## Ge4IrNi (space group I4/mcm, #140)
PBE results
calculated k-mesh bandgap (can be wider than the actual bandgap, values under 0.1 eV given as 0): 0.00 eV

## CdCr2NiO6 (space group P1, #1)
r2SCAN results
calculated k-mesh bandgap (can be wider than the actual bandgap, values under 0.1 eV given as 0): 0.10 eV

## Er4In7V4 (space group I4/mmm, #139)
PBE results
remark: 4f levels left out
calculated k-mesh bandgap (can be wider than the actual bandgap, values under 0.1 eV given as 0): 0.00 eV

## CoCrF7Li2 (space group C2/m, #12)
PBE+U results
calculated k-mesh bandgap (can be wider than the actual bandgap, values under 0.1 eV given as 0): 2.85 eV

## EuP12Ru4 (space group Im-3, #204)
PBE+U results
calculated k-mesh bandgap (can be wider than the actual bandgap, values under 0.1 eV given as 0): 0.00 eV

## Hg2CrO3 (space group C2/c)
r2SCAN results
calculated k-mesh bandgap (can be wider than the actual bandgap, values under 0.1 eV given as 0): 0.18 eV

## K3NaMn2F8 (space group P-3m1)
r2SCAN results
calculated k-mesh bandgap (can be wider than the actual bandgap, values under 0.1 eV given as 0): 2.96 eV

## Au7Gd3Pt4 (space group Pnnm, #58)
PBE+U results
calculated k-mesh bandgap (can be wider than the actual bandgap, values under 0.1 eV given as 0): 0.00 eV

## O15Sr6V4Y2 (space group C2, #5)
r2SCAN results
calculated k-mesh bandgap (can be wider than the actual bandgap, values under 0.1 eV given as 0): 0.87 eV

## DyFeHoSn2 (space group C2/m, #12)
PBE results
remark: 4f levels left out
calculated k-mesh bandgap (can be wider than the actual bandgap, values under 0.1 eV given as 0): 0.00 eV

## BaCuVF6 (space group P-31c)
r2SCAN results
calculated k-mesh bandgap (can be wider than the actual bandgap, values under 0.1 eV given as 0): 0.00 eV

## As2CaMn2O8 (space group R-3, #148)
r2SCAN results
calculated k-mesh bandgap (can be wider than the actual bandgap, values under 0.1 eV given as 0): 2.49 eV

## Eu6Ir6P17 (space group I-43m, #217)
PBE+U results
calculated k-mesh bandgap (can be wider than the actual bandgap, values under 0.1 eV given as 0): 0.00 eV

## BiFeGaO4 (space group Imma, #74)
r2SCAN results
calculated k-mesh bandgap (can be wider than the actual bandgap, values under 0.1 eV given as 0): 0.00 eV

## AsCrPSc2 (space group Pnma, #62)
PBE results
calculated k-mesh bandgap (can be wider than the actual bandgap, values under 0.1 eV given as 0): 0.00 eV

## Sm6CoNiSn (space group Immm)
PBE results
remark: 4f levels left out
calculated k-mesh bandgap (can be wider than the actual bandgap, values under 0.1 eV given as 0): 0.00 eV

## B4Mn3O12Sc (space group R32, #155)
PBE+U results
calculated k-mesh bandgap (can be wider than the actual bandgap, values under 0.1 eV given as 0): 0.00 eV

## CaNiZnF6 (space group P-31c)
r2SCAN results
calculated k-mesh bandgap (can be wider than the actual bandgap, values under 0.1 eV given as 0): 3.57 eV

## AgF7Fe2Na (space group Imma, #74)
r2SCAN results
calculated k-mesh bandgap (can be wider than the actual bandgap, values under 0.1 eV given as 0): 0.13 eV

## NiScSi2Tm (space group C2/m, #12)
PBE results
remark: 4f levels left out
calculated k-mesh bandgap (can be wider than the actual bandgap, values under 0.1 eV given as 0): 0.00 eV

## BGeNi3 (space group I4/mcm, #140)
PBE results
calculated k-mesh bandgap (can be wider than the actual bandgap, values under 0.1 eV given as 0): 0.00 eV

## Co2O5S (space group C2, #5)
r2SCAN results
calculated k-mesh bandgap (can be wider than the actual bandgap, values under 0.1 eV given as 0): 1.24 eV

## O6Pb3PdV (space group R-3c, #167)
r2SCAN results
calculated k-mesh bandgap (can be wider than the actual bandgap, values under 0.1 eV given as 0): 0.00 eV

## Co3F12Rb2Zr (space group R-3m, #166)
PBE+U results
calculated k-mesh bandgap (can be wider than the actual bandgap, values under 0.1 eV given as 0): 3.21 eV

## Dy3Co11B4 (space group P6/mmm)
PBE results
remark: 4f levels left out
calculated k-mesh bandgap (can be wider than the actual bandgap, values under 0.1 eV given as 0): 0.00 eV

## GeO4VZn (space group Pnma, #62)
PBE+U results
calculated k-mesh bandgap (can be wider than the actual bandgap, values under 0.1 eV given as 0): 0.20 eV

## Cu3Pt9Ta3V (space group P-6m2, #187)
PBE results
calculated k-mesh bandgap (can be wider than the actual bandgap, values under 0.1 eV given as 0): 0.00 eV

## spinel AlFeNiO4 (space group Imma, #74)
PBE+U results
calculated k-mesh bandgap (can be wider than the actual bandgap, values under 0.1 eV given as 0): 2.04 eV

## Co3Ge5K2O14 (space group P-1, #2)
PBE+U results
calculated k-mesh bandgap (can be wider than the actual bandgap, values under 0.1 eV given as 0): 1.28 eV

## Ag3As2MnO8 (space group C2/c, #15)
r2SCAN results
calculated k-mesh bandgap (can be wider than the actual bandgap, values under 0.1 eV given as 0): 0.73 eV

## NaAlMnO4 (space group P6222)
r2SCAN results
calculated k-mesh bandgap (can be wider than the actual bandgap, values under 0.1 eV given as 0): 0.00 eV

## Ni2Sn6Zn (space group P4/mbm, #127)
PBE results
calculated k-mesh bandgap (can be wider than the actual bandgap, values under 0.1 eV given as 0): 0.00 eV